ωB97X-D3(BJ) gives the gas-phase abstraction Ru(C2H5)Cp(CO)2 + NH2 → Ru(C2H4)Cp(CO)2 + NH3 a Hirshfeld atomic charge of ruthenium in product 1 of 0.32 e, a new N–H bond length in the second product of 1.01 Å, a Mayer bond order of the new N-H bond in the second product of 1.00 and a Hirshfeld partial charge q(N) in the second product of -0.33 e. ωB97X-D3(BJ) predicts that the gas-phase abstraction Ru(CH2CHCHCH2)(PhEt) + H → Ru(cyclo[C(CH2CH2)CHCHCHCHCH])(CH2CHCHCH2) + H2 (PhEt: ethylbenzene) has a Hirshfeld atomic charge of ruthenium in product 1 of 0.32 e, a new H-H bond length (product 2) of 0.76 Å and a Mayer bond index for the second product's new H-H bond of 1.00. ωB97X-D3(BJ) gives the gas-phase abstraction Ru(cymene)(chd) + H → Ru(cyclo[C(CH(CH2)(CH3))CHCHC(CH3)CHCH])(chd) + H2 (chd: 1,3-cyclohexadiene, cymene: p-cymene) a Hirshfeld atomic charge of ruthenium in product 1 of 0.32 e, a new H-H bond length (product 2) of 0.76 Å and a Mayer bond index for the second product's new H-H bond of 1.00. ωB97X-D3(BJ) predicts that the gas-phase abstraction Ru(cymene)(chd) + H → Ru(cyclo[C(CH(CH3)2)CHCHC(CH2)CHCH])(chd) + H2 (chd: 1,3-cyclohexadiene, cymene: p-cymene) has a Hirshfeld atomic charge of ruthenium in product 1 of 0.33 e, a new H-H bond length (product 2) of 0.76 Å and a Mayer bond index for the second product's new H-H bond of 1.00. ωB97X-D3(BJ) gives RuOF4 + CO → RuF4 + CO2 (O transfer, gas phase) a Hirshfeld atomic charge of ruthenium in product 1 of 0.99 e, a new C–O bond length in the second product of 1.16 Å, a Mayer bond order of the new C-O bond in the second product of 2.11 and a Hirshfeld partial charge q(C) in the second product of 0.35 e.